DFT results

We ran DFT-PBEsol on a neutral tantalum antisite on the tungsten site in TaW2C3 (space group No. 187) (24-atom cell, chemical potentials of the pure elements) and found that its formation enthalpy is 0.11 eV.
When a (001)-oriented surface of Zr2GeSi3 (space group No. 12) (slab thickness = 14.9 Å) is calculated with DFT-PBE, the surface energy per unit area is 1.25 J/m².
When a neutral rhodium antisite on the platinum site in RhPtO4 (space group No. 65) (calculated in a cell of 24 atoms) is calculated with DFT (LDA), the DOS near EF (about ±0.4 eV) is 0.586 states/eV per atom.
We ran DFT-PBE on a neutral aluminum antisite on the copper site (next to 4 Al, 3 Cu, 1 Pd and 2 Sn) in PdCu4Al4Sn (space group No. 8) (calculated in a cell of 30 atoms) and found that its DOS near EF (about ±0.4 eV) is 0.252 states/eV per atom.